Computed values

1. regular Si-O bond near the interface of Si4O5N2 on Si(001), 1.4 Å into the amorphous Si4O5N2 from interface 1, total charge 0, reaction: among the atoms of Si-O + HF, a step that breaks F-H and forms Si-F and O-H: r²SCAN (remark: one path at one site in one model; not checked against measurements) relative energy of the initial state (zero: separated neutral site and HF gas molecule) -0.39 eV, final-state energy relative to the isolated neutral site and gas-phase HF 0.10 eV
2. F-43m AlSb host with sulfur incorporated at 1.56% of the antimony lattice positions (2.7×10²⁰ cm⁻³), periodic array of neutral dopants, at the undoped r2SCAN+rVV10 lattice, no spin-orbit coupling: r²SCAN (remark: not checked against measurements; its carriers are neither clearly free nor bound; the conduction band edge is ill-defined) energy of the lowest split conduction-band-edge level in the doped crystal relative to the undoped edge -0.143 eV, fraction of conduction-band-edge spectral weight in the lowest of the split levels 29 %, shift with doping of the next-to-lowest level of the split conduction band minimum (CBM) 0.036 eV, CB-edge spectral weight in the 2nd-lowest split level 68 %